First-principles data

Crystal; Space group; System; Method; Remark; Result
tetragonal SnO; -; cadmium incorporated on the tin sublattice; DD-RSH-CAM; -; "distance from the Cd atom to its nearest neighbour, O (charge 0) 2.31 Å; displacement of the Cd atom from the lattice site (charge 0) 0.08 Å"
HfO2; Pca21; Cd on Hf's site; HSE; this charge state isn't settled; "distance from the Cd atom to its nearest neighbour, O (charge -2) 2.13 Å; displacement of the Cd atom from the lattice site (charge -2) 0.08 Å"
cubic Y2O3; Ia-3; Cd on Y's site, on the 8a site with 6 O neighbours at a mean 2.28 Å; HSE; this charge state isn't settled; "distance from the Cd atom to its nearest neighbour, O (charge +1) 2.24 Å; displacement of the Cd atom from the lattice site (charge +1) 0.00 Å; distance from the Cd atom to its nearest neighbour, O (charge -1) 2.36 Å; displacement of the Cd atom from the lattice site (charge -1) 0.01 Å; distance from the Cd atom to its nearest neighbour, O (charge -3) 2.65 Å; displacement of the Cd atom from the lattice site (charge -3) 0.79 Å"